Simulation summary

* HfTi2O (space group Cmmm, #65), (110) surface, outermost layer half a plane of O, subsurface Ti: r2SCAN surface energy 2.39 J m-2